compound & space group & functional & result \\
\hline
orthorhombic barium strontium zirconium oxide BaSrZr2O6 & Pmn2_1 & rigid-ion Morse (force field) & highest Γ-point phonon frequency of the simulation cell 942.8 cm⁻¹; ΔE_mix vs. Pnma SrZrO3 and Pnma BaZrO3 11.00 meV per atom \\
Ag4SO & P-43m & DFT (PBE) & highest Γ-point phonon frequency of the simulation cell 475.4 cm⁻¹; ΔE_mix vs. Pn-3m Ag2O and Pn-3m Ag2S -12.20 meV per atom \\
tetragonal SrCaSnPbO6 & I-4 & SevenNet-l3i5 (machine-learned potential) & highest Γ-point phonon frequency of the simulation cell 647.6 cm⁻¹ \\
rhombohedral LaScYSbO6 & R3 & SevenNet-0 (machine-learned potential) & highest Γ-point phonon frequency of the simulation cell 552.9 cm⁻¹ \\